Calculated properties

Within evGW0, BaSrMgAs$_2$ (space group #36) is found to have a theoretical band gap of 1.97 eV. Within r²SCAN, Ag$_2$MnSiSe$_4$ (space group #7) is found to have a frequency of the strongest infrared line of 398 cm⁻¹, a strength of the strongest infrared line of 376 km/mol per formula unit, a strength per volume of all the infrared lines of 8.26 km/mol per Å³, a share of the strongest infrared line in the strength of all of 23 % and a highest vibration at Γ, without the longitudinal shift of 412 cm⁻¹. AgIn$_3$As$_2$S$_2$ (space group #115) was studied in HSE06, where its theoretical least direct gap equals 0.68 eV. a NaInCl$_3$(010) slab (space group #4) was studied in r²SCAN, where its surface energy equals 0.18 J/m2.